DFT results

crystal, symmetry, system, method, remark, result
Ag₂HgGeSe₂Te₂(110), Fmm2, 6.1 Å film, DFT (r2SCAN), "doubtful: the cells may differ in a second way, such as a distortion that only some of them made, so their differences needn't come from the stated change", calculated bandgap energy 1.24 eV
Y₂Rh₂Zn(100), C2/c, 4.8 Å film, hybrid DFT (HSE06), -, work function 2.92 eV
Ni₂GaSi, P4/mmm, "Pd_Ni center, 1 in 16", DFT (r2SCAN), -, length of lattice vector a 2.799 Å; c-axis length 5.932 Å; mean distance between the dopant and its 13 nearest neighbours 2.648 Å; volume change per atom 1.865 %
AgZn₂AlS₄, I-42m, -, CAM-B3LYP, -, calculated bandgap energy 5.81 eV
W₂MoS₆, Cm, -, rev-vdW-DF2, -, atomic volume 17.9 Å³ per atom
dizirconium silicide, P31m, -, DFT (PBEsol), -, DOS within ~0.4 eV of EF 0.835 states/eV per atom
VPtSe₃Te, Pm, -, r2SCAN+D3(BJ), -, atomic volume 22.2 Å³ per atom
Al₃PSb₂, P3m1, "Ge_P center (site 2 of 2), 1 in 8", hybrid DFT (HSE06), -, substitution energy 1.78 eV